Calculated properties

compound, method, remark, result
process Mo(NH2)F5(a) → Mo(HF)(NH)F4(a) on a β-Mo2N(001) slab terminated by Mo/N, harmonic transition-state theory on rev-vdW-DF2, "this method missed its lab check on barriers; only an estimate, as no saddle converged; further bonds break past the saddle", log10 of the forward rate constant in s⁻¹ (200 °C) 2.5; log10 of the forward rate constant in s⁻¹ (300 °C) 4.6; log10 of the forward rate constant in s⁻¹ (400 °C) 6.0
dissociation of Ti(CH3C(CH2)CH3)Br3* into TiBr3* and CH3C(CH2)CH3* on Al-terminated γ-TiAl(110), harmonic transition-state theory on r2SCAN+rVV10//rev-vdW-DF2, "the same calculation in rev-vdW-DF2 missed its lab check on barriers; the energy of spin polarization is rev-vdW-DF2's; the barrier may be far too high, as the path may not begin at the reactant's lowest pose; no saddle, as the path falls straight to the products; the slab's lower magnetic state isn't used", "log10 of the forward rate constant in s⁻¹ (200 °C) 10.5; log10 of the forward rate constant in s⁻¹ (300 °C) 11.2; log10 of the forward rate constant in s⁻¹ (400 °C) 11.7; log10 of the backward rate constant in s⁻¹ (300 °C, per site at unit coverages) 8.1"
RuH(PF2)2(PF3)(a) → Ru(PF2)2(PF3)(a) + H(a) on the Ru(0001) facet, harmonic transition-state theory on r2SCAN+rVV10//rev-vdW-DF2, the same calculation in rev-vdW-DF2 missed its lab check on barriers, log10 of the forward rate constant in s⁻¹ (200 °C) 10.8; log10 of the forward rate constant in s⁻¹ (300 °C) 11.2; log10 of the forward rate constant in s⁻¹ (400 °C) 11.5
surface reaction Rh(CH2CHCH2)(CO)_ads → Rh(CO)_ads + CH2CHCH2_ads over Rh(211), harmonic transition-state theory on r2SCAN+rVV10//rev-vdW-DF2, "the same calculation in rev-vdW-DF2 missed its lab check on barriers; no saddle, and the path may rise further; the slab's lower magnetic state isn't used", "log10 of the forward rate constant in s⁻¹ (200 °C) 11.6; log10 of the forward rate constant in s⁻¹ (300 °C) 11.8; log10 of the forward rate constant in s⁻¹ (400 °C) 11.9; log10 of the backward rate constant in s⁻¹ (300 °C, per site at unit coverages) 10.8"
reaction Mo(N(CH3)2)4* → Mo(N(CH3)2)3* + N(CH3)2* on Mo(321), harmonic transition-state theory on rev-vdW-DF2, "this method missed its lab check on barriers; no saddle, as the path falls straight to the products", "log10 of the forward rate constant in s⁻¹ (200 °C) 11.8; log10 of the forward rate constant in s⁻¹ (300 °C) 12.0; log10 of the forward rate constant in s⁻¹ (400 °C) 12.0; log10 of the backward rate constant in s⁻¹ (300 °C, per site at unit coverages) -8.3; log10 of the reaction probability per collision from the gas (300 °C) 0.0"
the reaction Ta(CH3O)(NH3)* → Ta(CH3O)* + NH3* on N-terminated ε-TaN(10-11), harmonic transition-state theory on optB88-vdW//rev-vdW-DF2, the same calculation in rev-vdW-DF2 missed its lab check on barriers, "log10 of the forward rate constant in s⁻¹ (200 °C) 6.3; log10 of the forward rate constant in s⁻¹ (300 °C) 7.5; log10 of the forward rate constant in s⁻¹ (400 °C) 8.3; log10 of the backward rate constant in s⁻¹ (300 °C, per site at unit coverages) 3.2"
surface reaction TiNF2(ads) + H(ads) → TiNF(ads) + HF(ads) on N/Ti-terminated TiN(100), harmonic transition-state theory on optB88-vdW//rev-vdW-DF2, the same calculation in rev-vdW-DF2 missed its lab check on barriers; freeing the products takes more than this barrier; a reactant or product has no intact minimum, "log10 of the forward rate constant in s⁻¹ (200 °C, per site at unit coverages) -11.5; log10 of the forward rate constant in s⁻¹ (300 °C, per site at unit coverages) -7.1; log10 of the forward rate constant in s⁻¹ (400 °C, per site at unit coverages) -4.0"
the reaction CH3CHCH* → CH3CHC* + H* on Al/Co-terminated CoAl(110), harmonic transition-state theory on r2SCAN+rVV10//rev-vdW-DF2, the same calculation in rev-vdW-DF2 missed its lab check on barriers; the slab's lower magnetic state isn't used, "log10 of the forward rate constant in s⁻¹ (200 °C) 10.8; log10 of the forward rate constant in s⁻¹ (300 °C) 11.3; log10 of the forward rate constant in s⁻¹ (400 °C) 11.7; log10 of the backward rate constant in s⁻¹ (300 °C, per site at unit coverages) 4.7"